First-principles data

Crystal & Space group & System & Method & Mean transverse strain [%] \\
\hline
Ga2AlP2As & P3m1 & -1% uniaxial strain along [1-100] & PBEsol & 0.240 \\
ordered Mo₀.₅W₀.₅S₀.₅Se₁.₅ & P3m1 & -3% [0001] uniaxial strain & rev-vdW-DF2 & 0.192 \\
Zr₂Te₃ & R3̄ & +1.5% [0001] uniaxial strain & PBEsol & -0.498 \\
SnPb₂S₃ & I4/mmm & +1.5% [001] uniaxial strain & PBE & -0.165 \\
KCdSb & P4/nmm & -0.75% [110] uniaxial strain & r2SCAN & 0.217 \\
ordered YIn₀.₅Ga₀.₅O₃ & P6̄m2 & +1% [11̄00] uniaxial strain & PBEsol & -0.350 \\
gamma-MoC & - & +1% [0001] uniaxial strain & PBE & -0.185 \\
TaSiC₂ & R3m & -2.4% [11̄00] uniaxial strain & r2SCAN & 0.550 \\
NbCrSi & P6̄2m & +1.6% [112̄0] uniaxial strain & PBE & -0.480 \\
TiSi₃O₈ & R3m & -4.5% [11̄00] uniaxial strain & PBEsol & 1.560 \\
SrNbO3 & P4/mbm & -0.8% uniaxial strain along [001] & LDA & 0.259 \\
Nb₂CN & P4/nmm & +1.5% [001] uniaxial strain & PBE & -0.213 \\
Ruddlesden–Popper Sr₃Co₂O₅Cl₂ & - & -0.75% [110] uniaxial strain & PBE+D3(BJ) & 0.233 \\
ordered Ba₀.₅Ca₀.₅FCl & P4mm & +1.6% [001] uniaxial strain & LDA & -0.581 \\
BeGeP₂ & I4̄2d & +3% [001] uniaxial strain & PBEsol & -0.758 \\
ordered W₀.₃₇₅Mo₀.₆₂₅N & P3m1 & +2.4% [0001] uniaxial strain & r2SCAN & -0.527 \\
Pt₃IrAl₄ & R3 & +1% [0001] uniaxial strain & PBEsol & -0.341 \\
ordered AlAs₀.₈Sb₀.₂ & R3m & +1.6% [0001] uniaxial strain & PBEsol & -0.334 \\
chalcopyrite MgSiN₂ & I4̄2d & +0.8% [001] uniaxial strain & PBE & -0.301 \\
Si₆Ge₅Sn & P3m1 & -2% [0001] uniaxial strain & PBEsol & 0.405 \\
ZnSiO₃ & R32 & +3% [112̄0] uniaxial strain & PBEsol & -0.966 \\
Nb₄AlC₃ MAX phase & - & -0.75% [11̄00] uniaxial strain & PBEsol & 0.192 \\
Al3P2As & P3m1 & +1.5% uniaxial strain along [1-100] & PBE & -0.358 \\
alpha-NaOH & Cmcm & -4.5% uniaxial strain along [010] & PBE & 0.362 \\
Ti₂Mo₂CN₃ & P3m1 & -0.5% [0001] uniaxial strain & PBE & 0.121 \\
Ba3SrZr2Nb2O12 & I4mm & +1% uniaxial strain along [001] & PBEsol & -0.203 \\
ordered Mg₀.₂₅Zn₀.₇₅Te & I4̄2m & +1.6% [110] uniaxial strain & PBEsol & -0.491 \\
Ta₂CrV₂N₅ & P3m1 & -0.5% [0001] uniaxial strain & PBEsol & 0.092 \\
wurtzite ZnS & P63mc & +0.75% uniaxial strain along [0001] & PBEsol & -0.183 \\
ordered In₀.₅Al₀.₅N & P3m1 & +0.75% [0001] uniaxial strain & PBEsol & -0.189 \\
rutile TiO₂ & - & +4.5% [110] uniaxial strain & PBEsol & -0.435 \\
MgBe2P2 & P-3m1 & -1.6% uniaxial strain along [11-20] & LDA & 0.304 \\